Simulation summary

PBEsol + Boltzmann transport predicts that bcc-W(110) + 1 Si adatom/cell (surface cell area 114 Å²) (remark: the same calculation in r2SCAN missed its lab check) has a drift-momentum loss fraction 1 − p on electron scattering (specular = 0) of 0.305, a dρ/d(1/t) per surface in the thick-film limit, averaged over transport directions of 4.09 μΩ cm nm, a resistivity increase due to surface scattering times film thickness, per surface, for thick films carrying current along [001] of 5.06 μΩ cm nm, a resistivity increase due to surface scattering times film thickness, per surface, for thick films carrying current along [11̄0] of 3.12 μΩ cm nm, a cross section for diffuse scattering per defect of 27.8 Å² and a defect-induced increase in the resistivity-thickness product, scaled to a defect density of 1 nm⁻² of 3.74 μΩ cm nm.
r²SCAN + Landauer transport gives Zn substituting for Ru at the Σ5 (310)[001] symmetric tilt grain boundary in CsCl-type RuAl (1.18 solute atoms per nm²) (remark: this method missed its lab check on pure metals' clean boundaries; may not be converged) a ΔRA relative to the clean boundary of -0.21 fΩ m², a RA product of 2.18 fΩ m², a mean electron reflectivity of 74.0 % and a conductance per area from the Landauer formula of 0.3397 ×10¹⁵ S/m².
r²SCAN ΔSCF on HSE06 geometries predicts that an O atom (bonded to 2 Si at 1.59 to 1.61 Å with an angle of 156°; 1.6 Å into the amorphous SiO2 from the interface) in a stack of amorphous SiO2 on β-Ga2O3(010) (remark: atoms' shifts narrowly missed their lab check; one small model of the interface; includes this model's interface dipole) has an O 1s core-level shift relative to the mean binding energy inside the β-Ga₂O₃ of 1.28 eV.
ωB97M-V//ωB97X-D3(BJ) predicts that gaseous CuCp (name: (cyclopentadienyl)copper) (remark: not checked against measurements; a structure keeps a stray imaginary mode) has an adiabatic electron affinity of 0.72 eV and an E(neutral) − E(anion) at the anion's equilibrium geometry of 1.07 eV.
r2SCAN gives a Zn atom (bonded to 4 O; to 5 O without the defect; 2.49 Å from the defect) at an O vacancy holding two H (charge 0; as two H on metals; the missing O was bonded to 3 Ga; nearest metals Ga at 1.6 Å, Ga at 2.2 Å, Ga at 3.1 Å, Zn at 3.2 Å and Ga at 3.3 Å) in amorphous Ga-Zn oxide (Ga:Zn = 2:1) (remark: such values missed their lab check; a learned potential made the glass) a C_Q(⁶⁷Zn) of -21.2 MHz and an electric field gradient asymmetry parameter of 0.32.
CCSD(T)//ωB97X-D3(BJ) predicts that the dissociation of an isolated GeFI₃ molecule into GeI₃ and F⁻ upon capture of a free electron (remark: not checked against measurements) has a thermodynamic threshold energy at 0 K of 1.51 eV.
ωB97M(2)//PBE0-D3(BJ) predicts that the gas-phase reaction Co(dmap)2 + H2O → Co(OH)(dmap) + Hdmap (dmap: 1-dimethylamino-2-propoxo) (remark: not checked against measurements; the saddle lies below the separated products; the products need a change of spin; the barrier from the reactants' complex may be much higher) has an enthalpy of activation, ΔH‡, at T = 298 K for a single step, with separated reactants as the zero of enthalpy of 32.5 kJ mol⁻¹.
HSE06 on r²SCAN+rVV10 geometries predicts that antipolar orthorhombic (Pbca) Hf0.5Zr0.5O2 with Y on 6.25% of the cation sites and Ta on 6.25% of the cation sites (stress-free, one quasi-random Hf14Zr14Y2Ta2O64 cell) (remark: not checked against measurements) has an energy relative to the polar orthorhombic Pca2_1 phase of -10.3 meV per formula unit.
r²SCAN-D4//ωB97X-D3(BJ) gives the removal of one fluorine atom from an isolated SiF₂(NCO) molecule to leave SiF(NCO) (remark: not checked against measurements) a BDE at 0 K of 4.92 eV.
rev-vdW-DF2 gives the reaction MoCp2* → Mo(Cp)* + (Cp)* on Mo(321) (remark: this method puts whole depositions too far uphill) a reaction energy at infinite separation of the adsorbed species of -0.48 eV.
HSE06 ΔSCF on r²SCAN geometries predicts that F replacing O in alpha-quartz GeO₂ (charge +1, atom: O with 2 Ge at 1.72 to 1.78 Å, 2.8 Å from the defect) (remark: such values missed their lab check) has a change in oxygen 1s binding energy from its perfect-crystal value of 1.16 eV.
ωB97M-V without VV10//ωB97X-D3(BJ) predicts that gaseous Al(O2CH) (name: (formato)aluminium) has a μ of 1.18 D.
ωB97M-V//ωB97X-D3(BJ) gives the GeH₂ + C₂H₄ dissociation channel of the isolated GeH₂(C₂H₄) molecule (remark: not checked against measurements) a BDE at 0 K of 0.66 eV.
r2SCAN gives a Zn atom (bonded to 4 O; 3.44 Å from the defect) at an O vacancy holding one H (charge -1; as H on metal; the missing O was bonded to 1 In, 1 Ga and 2 Zn; nearest metals Zn at 1.6 Å, In at 1.6 Å, Zn at 2.1 Å, Zn at 2.4 Å and Ga at 2.9 Å) in In-Ga-Zn oxide (amorphous, 1:1:4 metal atomic ratio) (remark: not checked against measurements; a learned potential made the glass; it may ionize in a larger cell; metals trap two of the electrons, and in HSE06 such forms are almost never as stable as charge +1; without the cell's charged background, about 0.2 eV higher per unit of positive charge; with the core hole its sign may differ) an initial-state contribution to the Zn 1s binding energy shift from the average over Zn atoms in the defect-free film of 0.31 eV and an initial-state chemical shift of the Zn 1s XPS binding energy from the same atom's defect-free value of 0.20 eV.
HSE06-D3(BJ)//r²SCAN+rVV10 predicts that the etch step *TiF + HF(g) → *TiF-F + H (on 1 O) (HF splitting its H-F bond; once the site has reacted with 1 HF) on adsorbate-free anatase TiO₂(101) (1.16 nm² surface cell) (remark: not checked against measurements) has an adsorption energy of the unreacted molecule (negative = exothermic) of -0.71 eV and a reaction energy from the separated reactants to the product of 0.37 eV.
PBE0-D3(BJ)//ωB97X-D3(BJ) predicts that the gas-phase dissociative ionization e⁻ + Ir(C5Me5)(CO)2 → Ir(C5Me5)(CO)⁺ + CO + 2 e⁻ (remark: not checked against measurements) has a thermodynamic threshold energy at 0 K of 9.14 eV.